Simulation summary

| formula | system | theory | vacuum-referenced VBM of the slab's upper half [eV] | CBM of the slab's upper half vs. vacuum [eV] |
|---|---|---|---|---|
| β-Si3N4(10-10) with 4.5 NH2 and 4.5 NH per nm² | 1.32 nm² cell | r2SCAN+rVV10 | -4.79 | -0.71 |